Computed values

We ran DFT-r2SCAN on HfTiWSi6 (P2) and found that its crystal density is 7.438 g cm⁻³, its mean NN distance is 2.548 Å, its a-axis lattice constant is 4.755 Å, its cell parameter along the b axis is 6.562 Å, its lattice parameter c is 4.757 Å and its interaxial angle β in the conventional cell is 119.5 deg. We ran DFT-r2SCAN on BaSrAlTaO6 (F-43m) and found that its crystal density is 7.156 g cm⁻³, its mean NN distance is 2.119 Å, its a-axis lattice constant is 7.889 Å, its average distance between Sr and its 12 nearest neighbours is 2.789 Å and its average distance between Ba and its 12 nearest neighbours is 2.789 Å. When W2Nb (Cmmm) is calculated with DFT-r2SCAN, the crystal density is 15.46 g cm⁻³, the mean NN distance is 2.760 Å, the a-axis lattice constant is 4.536 Å, the cell parameter along the b axis is 13.61 Å, the lattice parameter c is 3.204 Å and the mean distance between the niobium site and the 8 closest atoms is 2.784 Å. We ran DFT-r2SCAN on InAlGa2P4 (Pmm2) and found that its crystal density is 3.892 g cm⁻³, its mean NN distance is 2.386 Å, its a-axis lattice constant is 3.932 Å, its cell parameter along the b axis is 7.875 Å, its lattice parameter c is 5.582 Å and its average distance between Ga and its 4 nearest neighbours is 2.380 Å. We ran DFT-PBEsol on MgLaPt2P2 (P-3m1) and found that its crystal density is 9.273 g cm⁻³, its mean NN distance is 2.564 Å, its a-axis lattice constant is 4.075 Å, its lattice parameter c is 7.663 Å and its mean distance between the platinum site and the 7 closest atoms is 2.699 Å. When Mn2HgSeTe2 (Cm) is calculated with DFT-HSE06 (remark: not the ground state), the crystal density is 5.694 g cm⁻³, the mean NN distance is 2.665 Å, the a-axis lattice constant is 14.77 Å, the cell parameter along the b axis is 4.484 Å, the lattice parameter c is 6.273 Å and the interaxial angle β in the conventional cell is 115.2 deg. We ran DFT-r2SCAN on Nb3ZrTi2N6 (P4/mmm) and found that its crystal density is 7.179 g cm⁻³, its mean NN distance is 2.138 Å, its a-axis lattice constant is 3.114 Å, its lattice parameter c is 13.12 Å and its mean distance between the niobium site and the 6 closest atoms is 2.197 Å. We ran DFT-r2SCAN on W3Ru (Fm-3m) and found that its crystal density is 17.51 g cm⁻³, its mean NN distance is 2.719 Å, its a-axis lattice constant is 6.279 Å and its mean distance between the tungsten site and the 8 closest atoms is 2.719 Å. As measured, Sr (P63/mmc) has a density of 2.55 g/cm³ (hcp, 521 K, X-ray) and a = 4.28, c = 7.05 Å (β (hcp), phase stable above 486 K). When hexagonal close-packed Sr is calculated with DFT-PBEsol, the crystal density is 2.773 g cm⁻³, the mean NN distance is 4.199 Å, the a-axis lattice constant is 4.199 Å, the lattice parameter c is 6.871 Å and the mean distance between the strontium site and the 12 closest atoms is 4.202 Å. When MgTaZn2 (Fm-3m) is calculated with DFT-r2SCAN, the crystal density is 8.660 g cm⁻³, the mean NN distance is 2.756 Å, the a-axis lattice constant is 6.364 Å and the mean distance between the tantalum site and the 8 closest atoms is 2.756 Å. We ran DFT-HSE06 on Li2InAlSeS3 (Cm) and found that its crystal density is 3.147 g cm⁻³, its mean NN distance is 2.348 Å, its a-axis lattice constant is 7.799 Å, its cell parameter along the b axis is 7.704 Å, its lattice parameter c is 6.978 Å and its interaxial angle β in the conventional cell is 123.6 deg. We ran r2SCAN+rVV10 on ZnCP2 (C2/m) and found that its crystal density is 3.215 g cm⁻³, its mean NN distance is 1.853 Å, its a-axis lattice constant is 6.709 Å, its cell parameter along the b axis is 3.769 Å, its lattice parameter c is 6.069 Å and its interaxial angle β in the conventional cell is 110.3 deg. As measured, C2CuN2S2 (P-1) has a density of 2.356 g/cm³. When C2CuN2S2 (P21/c) is calculated with r2SCAN+D3(BJ), the crystal density is 2.446 g cm⁻³, the mean NN distance is 1.398 Å, the a-axis lattice constant is 5.361 Å, the cell parameter along the b axis is 3.822 Å, the lattice parameter c is 11.92 Å and the interaxial angle β in the conventional cell is 92.72 deg. When Cs2NaScH6 (Fm-3m) is calculated with DFT-r2SCAN, the crystal density is 3.093 g cm⁻³, the mean NN distance is 2.301 Å, the a-axis lattice constant is 9.003 Å and the mean distance between the scandium site and the 6 closest atoms is 2.021 Å. When Sr2IrCuC (P4/mmm) is calculated with DFT-r2SCAN, the crystal density is 6.435 g cm⁻³, the mean NN distance is 2.526 Å, the a-axis lattice constant is 5.461 Å, the lattice parameter c is 3.834 Å and the mean distance between the copper site and the 8 closest atoms is 3.336 Å. We ran DFT-r2SCAN on Mg4Ta2O9 (P63/m) and found that its crystal density is 6.027 g cm⁻³, its mean NN distance is 1.936 Å, its a-axis lattice constant is 5.222 Å, its lattice parameter c is 14.07 Å and its first-shell ⟨d⟩ at the Mg site is 2.348 Å. Experiment gives CaWO4 (I41/a) a density of 6.062 g/cm³ (293 K) and a = 5.243, c = 11.376 Å (scheelite, single crystal, single-crystal X-ray diffraction). When CaWO4 (I41/a) is calculated with DFT-HSE06, the crystal density is 6.054 g cm⁻³, the mean NN distance is 1.892 Å, the a-axis lattice constant is 5.263 Å, the lattice parameter c is 11.40 Å and the mean distance between the calcium site and the 8 closest atoms is 2.472 Å. When HfGe3Zr4N2 (Fmmm) is calculated with DFT-r2SCAN, the crystal density is 7.449 g cm⁻³, the mean NN distance is 2.353 Å, the a-axis lattice constant is 8.447 Å, the cell parameter along the b axis is 8.558 Å, the lattice parameter c is 9.737 Å and the mean distance between the germanium site and the 2 closest atoms is 2.339 Å. We ran DFT-HSE06 on CaFe2S4 (I4/m) and found that its crystal density is 2.807 g cm⁻³, its mean NN distance is 2.346 Å, its a-axis lattice constant is 7.561 Å, its lattice parameter c is 5.796 Å and its mean distance between the calcium site and the 12 closest atoms is 3.642 Å. We ran DFT-r2SCAN on InTlBi2 (I-42d) and found that its crystal density is 7.676 g cm⁻³, its mean NN distance is 2.944 Å, its a-axis lattice constant is 6.834 Å, its lattice parameter c is 13.66 Å and its mean distance between the thallium site and the 4 closest atoms is 2.987 Å. Experimentally, unstrained CeO2 (Fm-3m) has a density of 7.22 g/cm³. When fluorite CeO2 (-0.75% [001] uniaxial strain) is calculated with DFT-r2SCAN, the crystal density is 7.150 g cm⁻³, the mean NN distance is 2.350 Å, the distance from cerium to the closest atom in its first coordination shell is 2.350 Å, the d_max from Ce to its first coordination shell is 2.350 Å and the average transverse strain is 0.172 %. We ran DFT-r2SCAN on CaAlNbIr2 (I-4m2) and found that its crystal density is 9.386 g cm⁻³, its mean NN distance is 2.692 Å, its a-axis lattice constant is 4.166 Å, its lattice parameter c is 11.10 Å and its mean distance between the aluminum site and the 4 closest atoms is 2.562 Å. We ran DFT-PBEsol on Ag3Al5 (Pmm2) and found that its crystal density is 5.861 g cm⁻³, its mean NN distance is 2.752 Å, its a-axis lattice constant is 3.957 Å, its cell parameter along the b axis is 5.893 Å, its lattice parameter c is 5.571 Å and its mean distance between the silver site and the 12 closest atoms is 2.853 Å. When ordered Mg0.75Cd0.25S (P-4m2) is calculated with DFT-HSE06, the crystal density is 2.785 g cm⁻³, the mean NN distance is 2.465 Å, the a-axis lattice constant is 4.050 Å, the lattice parameter c is 11.40 Å and the mean distance between the sulfur site and the 4 closest atoms is 2.476 Å. When HfPtSn2S8 (C2/m) is calculated with DFT-r2SCAN, the crystal density is 5.269 g cm⁻³, the mean NN distance is 2.468 Å, the a-axis lattice constant is 12.51 Å, the cell parameter along the b axis is 7.389 Å, the lattice parameter c is 7.120 Å and the interaxial angle β in the conventional cell is 123.8 deg. We ran DFT-HSE06 on AgScGeS4 (I-4) and found that its crystal density is 3.272 g cm⁻³, its mean NN distance is 2.302 Å, its a-axis lattice constant is 5.990 Å, its lattice parameter c is 10.01 Å and its mean distance between the scandium site and the 4 closest atoms is 2.461 Å. When Bi2SbAsSe2Te4 (Pm) is calculated with r2SCAN+D3(BJ), the crystal density is 6.879 g cm⁻³, the mean NN distance is 2.916 Å, the a-axis lattice constant is 7.297 Å, the cell parameter along the b axis is 4.186 Å, the lattice parameter c is 10.43 Å and the interaxial angle β in the conventional cell is 103.5 deg. When In3BP4 (P-4m2) is calculated with DFT-r2SCAN, the crystal density is 4.568 g cm⁻³, the mean NN distance is 2.385 Å, the a-axis lattice constant is 3.874 Å, the lattice parameter c is 11.61 Å and the mean distance between the indium site and the 4 closest atoms is 2.509 Å. When RhAlCu4 (P4/mmm) is calculated with DFT-r2SCAN, the crystal density is 8.682 g cm⁻³, the mean NN distance is 2.493 Å, the a-axis lattice constant is 2.974 Å, the lattice parameter c is 8.304 Å and the mean distance between the aluminum site and the 12 closest atoms is 2.625 Å. We ran DFT-r2SCAN on BaInAu2Zn (I-4m2) and found that its crystal density is 9.575 g cm⁻³, its mean NN distance is 2.906 Å, its a-axis lattice constant is 4.541 Å, its lattice parameter c is 11.96 Å and its mean distance between the indium site and the 4 closest atoms is 2.753 Å. When CsAsO3 (Pmmn) is calculated with DFT-r2SCAN, the crystal density is 4.302 g cm⁻³, the mean NN distance is 1.925 Å, the a-axis lattice constant is 5.517 Å, the cell parameter along the b axis is 6.138 Å, the lattice parameter c is 5.832 Å and the average distance between As and its 3 nearest neighbours is 1.637 Å. When Sr2Nb2O7 (Cmc21) is measured, the density is 5.206 g/cm³ (from XRD lattice parameters). We ran DFT-r2SCAN on Sr2Nb2O7 (C2/m) and found that its crystal density is 4.003 g cm⁻³, its mean NN distance is 1.963 Å, its a-axis lattice constant is 6.990 Å, its cell parameter along the b axis is 10.26 Å, its lattice parameter c is 5.599 Å and its interaxial angle β in the conventional cell is 102.1 deg.